DFT results

Task: estimate the r2SCAN+rVV10 result for a 5-atom Ti cluster on Si(111), with one CH3 on each top Si atom (remark: this method missed its lab check; reactions weren't searched for, so a lower one may exist).
Answer: ΔE (surface-bond-breaking vs lowest-energy intact configuration) -2.96 eV

Task: estimate the r2SCAN+rVV10 result for Ru_6 adsorbed on F-covered α-cristobalite SiO2(101) (4.9 F/nm²) (remark: this method missed its lab check; reactions weren't searched for, so a lower one may exist).
Answer: ΔE (surface-bond-breaking vs lowest-energy intact configuration) -0.83 eV

Task: estimate the r2SCAN+rVV10 result for a 4-atom Cu cluster on Ru(0001), with a quarter layer of O in hcp hollows (2×2) (remark: the slab's magnetism may be an artefact; this method missed its lab check; reactions weren't searched for, so a lower one may exist).
Answer: ΔE (surface-bond-breaking vs lowest-energy intact configuration) -0.14 eV

Q: What does DFT (PBEsol) give for a 2-atom Ta cluster on clean beta-phase Mo2N(001) (remark: the same calculation in r2SCAN+rVV10 missed its lab check; reactions weren't searched for, so a lower one may exist)?
A: The ΔE (surface-bond-breaking vs lowest-energy intact configuration) is -0.28 eV.